First-principles data

With r2SCAN+rVV10, we obtain for Zr2N2S (#194) a net magnetization of 0.00 μB per atom.

Calculations on V2O(PO4) (#141) with r²SCAN yield a particle elongation (Gibbs–Wulff construction) of 1, an equilibrium morphology flatness of 1.09, an average surface energy of the equilibrium crystal shape of 1.30 J m-2, an energy of formation of a 5 nm nanocrystal of -2.424 eV/atom, a sphericity of the equilibrium crystal shape of 0.93 and a {001} Wulff area fraction of 16.6 %.

With r2SCAN+rVV10, we obtain for LiAsF6 (R-3) a density of 3.70 g/cm^3, an E_hull (compound itself excluded from the hull) of -141 meV atom⁻¹ and a cohesive energy per atom of 3.88 eV/atom.

Calculations on HgZnSiS4 (#82) with HSE06 yield a theoretical bandgap energy of 2.86 eV.

Calculations on the tungsten oxide W17O47 (#10) with r2SCAN+U+rVV10 (remark: the magnetic order is undecided) yield a net magnetization of 0.07 μB per atom.

With HSE06, we obtain for hexagonal antiperovskite Ba3SbN a theoretical min. direct gap of 1.43 eV.

Calculations on the monoclinic Cu2SiS3 (010) surface with r2SCAN+rVV10 yield a χ (semilocal DFT) of 3.70 eV and a semi-local DFT ionization potential (IP) of 5.37 eV.

With r²SCAN, we obtain for neutral Va(Ba) in intermetallic K3BaPt8 (#160) (under barium-rich conditions) a defect formation energy of 4.30 eV.

Calculations on the eta6-Cu5Sn4 (100) surface with r²SCAN yield a WF of 4.53 eV.

With r2SCAN+rVV10, we obtain for Sb4Te2S (#166) a bulk modulus B of 31 GPa.

With r2SCAN+DMFT at 600 K with a fixed double counting, paramagnetic, we obtain for Heusler Ni2MnSn (Fm-3m) (double counting: fixed, kelvin: 600) a paramagnetic DMFT band gap of 0.0 eV, a largest persistent on-site moment along one axis in the paramagnetic DMFT solution of 3.57 μ_B and a largest instantaneous local magnetic moment along one axis from DMFT of 3.71 μ_B.

With r2SCAN+rVV10, we obtain for the (10-12) surface plane of ZrS (zirconium monosulfide) (#194) a WF of 3.28 eV.